Calculated properties

compound & system & theory & remark & activation energy from the adsorbed state [eV] & E$_{TS}$ relative to the separated reactants [eV] & ΔE‡_rev (adsorbed products → TS) [eV] \\
\hline
α-cristobalite SiO2(101) with 4.9 single silanols per nm² & reaction O-AlCl2* + H2O2 → O-AlCl(OOH)* + HCl (co-reactant's ligand exchange; following O-H* + AlCl3 → O-AlCl2* + HCl; the grafted Al is bonded to one O and one OH of the surface), 1.63 nm² cell & rev-vdW-DF2//r²SCAN+rVV10 & r2SCAN+rVV10 missed its lab check on barriers; a higher saddle may lie on the way & 1.19 & 0.26 & 0.49 \\